Simulation summary

gallium arsenide (F-43m, no. 216), F_i at the 90° As-core Shockley partial, Burgers vector 1/6⟨112⟩, line along ⟨110⟩, glide plane (111), core structure: glide set, with the double-period reconstruction, one defect per 16.0 Å of line | r2SCAN | distance from F to its nearest atom (in the bulk, charge -1): 2.30 Å | Löwdin charge of F (in the bulk, charge -1): -0.52 e